Crystal & Symmetry & Method & Result \\
\hline
Cr2MnSrO8 & #164 & r2SCAN+U shifted to the HSE06 gap & ordinary refractive index at 589 nm 2.34; refractive index at 589 nm for light polarized along c 2.23 \\
La3YTe6 & P21/c & r2SCAN+rVV10 shifted to the HSE06 gap & n (λ = 589 nm, E at 19° to a) 3.45; 589 nm refractive index for polarization 14° off the c-axis 3.49; RI at 589 nm (along b) 3.66 \\
monoclinic strontium carbide & - & r2SCAN shifted to the HSE06 gap & n (λ = 589 nm, E at 10° to a) 1.80; 589 nm refractive index for polarization 27° off the c-axis 1.93; RI at 589 nm (along b) 1.96 \\
AgSbSO2F6 & P21/c & r2SCAN shifted to the HSE06 gap & n (λ = 589 nm, E at 4° to a) 1.52; RI at 589 nm (along b) 1.56; refractive index at 589 nm approximately along c* 1.64 \\